[PBE force theorem] MnTcI2Br4 (space group C2), transition: Néel: Curie–Weiss temperature from the magnetic force theorem = -260 K
[DFT (r2SCAN)] Ba2Co2Al2F3 (space group P4/nmm): maximum atomic magnetic moment μ_max = 1.10 μ_B, spontaneous magnetization = 0.00 T, absolute value of the spin polarization at E_F = 0.0 %, magnetic energy difference ΔE = E_other − E_FM (lowest-energy other order) = -64 meV per magnetic atom
[DD-r2SCANH with spin-orbit coupling] Ba3SiO3 (space group Cmcm): smallest vertical gap relative to the band gap E_g, both from DD-r2SCANH = 0.06 eV
[DFT (PBE)] ZnBeO2 (space group Pmc21): mass density = 4.72 g cm⁻³, cohesion energy = 4.79 eV/atom
[DFT (r2SCAN)] SrBC2Cl (space group Ama2): formation energy per atom = -1.07 eV/atom
[DFT (r2SCAN)] LaNi2Si2 (space group I4/mmm): mass density = 6.37 g cm⁻³, energy relative to the most stable decomposition products = -9 meV per atom, cohesion energy = 5.29 eV/atom, DOS at E_F = 0.71 per eV per atom
[r2SCAN+rVV10] TlInCl2 (space group P21/m): formation energy per atom = -1.09 eV/atom
[DFT (r2SCAN)] Cs3PdH5 (space group P4/mbm): V/N = 23.0 Å³ per atom